With HSE06 (partly with r2SCAN force constants) + T-matrix and Boltzmann transport, we obtain for Al substituting for Zn in ZnInGaO4 (IGZO) (space group #160) (modeled as ordered, q = +1 defects at 1E20/cm³, no phonon scattering by electrons or holes) (remark: the same calculation in r2SCAN missed its lab check on dopants that give free carriers; the defect's scattering is probably a little low; the real, disordered material conducts heat much less well) a lattice thermal conductivity at 300 K (along c) of 16.7 W/(m K).